| Crystal | System | Functional | Remark | Result |
|---|---|---|---|---|
| hydroxylated (001) surface of anatase TiO$_{2}$ with 4.7 terminal OH groups per nm² | surface Ti atom (bonded to 5 O, and to O of the adsorbate; 1.6 Å below the adsorbate-free surface's top heavy atom) beside intact adsorbed H2O2, adsorbed at a surface density of 0.78 × 10¹⁴ per cm² | PBEsol ΔSCF on r²SCAN+rVV10 geometries | the real surface's full reconstruction is left out; less sure for a transition metal in a compound | core-level Ti 2p3/2 binding-energy shift (relative to the substrate's own line) 0.01 eV |
| clean (100) surface of TiN | surface Ti atom (bonded to 5 N, and to In of the adsorbate; 0.1 Å below the adsorbate-free surface's top heavy atom) beside the adsorbed product of the step InMe3 → InMe2* + Me*, adsorbed at a surface density of 0.86 × 10¹⁴ per cm² | PBEsol ΔSCF on r²SCAN+rVV10 geometries | its lab check passed, but had no case like this; the product may have lower forms | core-level Ti 2p3/2 binding-energy shift (relative to the substrate's own line) -0.05 eV |
| amorphous SiO$_{2}$ with a surface OH density of 4.1 nm⁻² | Ti atom (in a molecule with no bond to the surface; bonded to 4 Br) of intact adsorbed TiBr4, adsorbed at a surface density of 0.69 × 10¹⁴ per cm² | HSE06 ΔSCF on r²SCAN+rVV10 geometries | not checked against measurements; one small patch, and a learned potential made the glass; the surface is metastable, as it has a lower form; less sure for a transition metal in a compound | core-level Ti 2p3/2 binding-energy shift (relative to Ti bonded to 4 Br in gaseous TiBr4) -0.61 eV |